DFT results

- Sn_Ga with added H near the a-HfO2/a-InGaZnO4 interface, z = 1.2 Å into amorphous InGaZnO4, with z = 0 at interface 1: HSE06 (remark: one site in one model; shallow levels aren't counted; includes a wider rearrangement of the stack) charge state stable throughout the band gap of amorphous InGaZnO4 2 e